Within r2SCAN-L, Ti₄ZrN₄ in No. 87 (-4.5% biaxial strain in the (001) plane) (remark: doubtful: the average over energy may be far from the value at the Fermi level itself, and can even change the other way) is found to have a N(E) within ~0.2 eV of EF of 0.444 states/eV per atom.
Within DFT-HSE06, TaNiAl in P-6m2 (on the lattice of TaNiGa) is found to have a calculated band gap of 0.0 eV.
Within DFT (LDA), Ba₂Ca₄P₂SbAs in No. 107 is found to have an atomic volume of 35 Å^3/atom.
Within DFT-PBEsol, Cu₃AsS₄ in No. 215 (-1% uniaxial strain along [110]) is found to have a lowest optical-branch frequency at the BZ center (negative for an imaginary mode) of 79.61 cm-1.
Within DFT (LDA), V₂Ru in No. 139 is found to have a second-order elastic constant C13 of 169.0 GPa, a second-order elastic constant C33 of 468.4 GPa, a second-order elastic constant C44 of 108.3 GPa, a ν (Hill average) of 0.310, a vL (polycrystal) of 6.932 km s⁻¹ and a S-wave velocity of the polycrystalline material of 3.639 km s⁻¹.
Mg₂HgZnSe₄ in No. 160 was studied in DFT-PBEsol, where its lowest optical-branch frequency at the BZ center (negative for an imaginary mode) equals 21.47 cm-1, its orientation-averaged phonon thermal conductivity at room temperature equals 2.404 W m⁻¹ K⁻¹, its phonon thermal conductivity κph in the plane normal to c at room temperature equals 3.189 W m⁻¹ K⁻¹ and its κl,avg (300 K, no isotope scattering) equals 2.468 W m⁻¹ K⁻¹.
LaH₂I in No. 164 was studied in HSE06+D3, where its calculated band gap equals 3.0 eV.
Within DFT-r2SCAN, CuGePTe in No. 160 (remark: without LO-TO splitting) is found to have a highest Γ-point phonon frequency of 348 cm-1.
Within DFT-PBEsol, Cs₂RuO₂Cl₄ in No. 139 (remark: doubtful) is found to have a CBM effective mass of 8.62 m₀.
Within DFT-PBEsol, Rb₂NbCl₃F in No. 71 is found to have a N(E) within ~0.2 eV of EF of 0.614 states/eV per atom, an arithmetic mean of the Voigt and Reuss shear moduli of 14.20 GPa, an aggregate Young's modulus Y (VRH) of 37.51 GPa, a ν (Hill average) of 0.321, a vL (polycrystal) of 3.779 km s⁻¹ and a S-wave velocity of the polycrystalline material of 1.941 km s⁻¹.
When CdS (F-43m) is measured, the band gap is 2.42 eV (sphalerite, 298 K). zinc-blende CdS was studied in evGW0@r2SCAN, where its calculated band gap equals 2.1 eV.
Within DFT-HSE06, Rb₂TiCl₄Br₂ in No. 139 (+2.4% biaxial strain in the (001) plane, other dimensions held) (remark: without LO-TO splitting) is found to have a highest Γ-point phonon frequency of 333 cm-1.